Calculated properties

We ran DFT (r2SCAN) on As3 Au1 O8 [C2/m] and found that its electron effective mass m* is 0.63 m0.